DFT results

HSE06 on r2SCAN+rVV10 geometries gives a freestanding HfO₂ membrane with (011) faces and 8 cation layers, derived from the polar oIII polymorph (Pca2_1) (polar c axis, 1 O adsorbed as peroxide per 37 Å² cell on each surface) (remark: not checked against measurements; it may have no barrier to the lower form; only metastable; the k-mesh can miss a band edge) a bulk-referenced electron affinity (positive polarization face) of 0.48 eV and an E_vac − E_CBM(bulk) at the negative polar face of 1.73 eV.
one-shot HSE06 on r2SCAN+rVV10 orbitals and geometries predicts that a free-standing (101) film of 5 cation layers cut from tetragonal (P42/nmc) ZrO2 (indexed on a 3.6 × 3.6 × 5.2 Å cell, with 1 × (O replaced by 2 Cl) on each face per 45 Å² cell) (remark: not checked against measurements; the k-mesh can miss a band edge) has a mean electron affinity χ of the two faces, referenced to the bulk conduction band minimum of 3.62 eV.
r2SCAN+rVV10 predicts that a free-standing (001) film of 2 cation layers cut from polar orthorhombic (Pca21) Hf0.5Zr0.5O2 (polar axis c, Hf and Zr in alternate planes, with 2 H2O taken up on each face per 26 Å² cell) (remark: not checked against measurements; it may have no barrier to the lower form; sensitive to the arrangement of H; only metastable; the k-mesh can miss a band edge) has a bulk-referenced electron affinity (positive polarization face) of 1.02 eV and an E_vac − E_CBM(bulk) at the negative polar face of 1.34 eV.